First-principles data

formula  space group  case  functional  thermal expansion anisotropy (α_max − α_min along the cell axes) from 300 K to 1600 K in MD with a universal potential [×10⁻⁶ K⁻¹]
Sc5Ti3N8  No. 166  temperature: 1600  PET-MAD  0.7